{"compound": "tetragonal Al2Fe2YB", "space_group": "P4/mmm, no. 123", "method": "r²SCAN", "average QTAIM atomic volume of Y [Å3]": 15.6, "average QTAIM atomic volume of Fe [Å3]": 17.1, "average QTAIM atomic volume of Al [Å3]": 13.6, "average QTAIM atomic volume of B [Å3]": 11.0}
{"compound": "monoclinic GaAuV", "space_group": "P21/m, no. 11", "method": "r²SCAN", "average QTAIM atomic volume of V [Å3]": 11.6, "average QTAIM atomic volume of Au [Å3]": 21.2, "average QTAIM atomic volume of Ga [Å3]": 14.2}